Calculated properties

We ran r²SCAN+rVV10 on the reaction GaI2* + F* → GaFI2(g) at the added Ga atom (originally bonded to 6 F) on GaF3(01-12) with one added GaF3 unit (2.01 nm² cell) (remark: not checked against measurements) and found that its ΔE$_{des}$ of the etch product is 2.60 eV.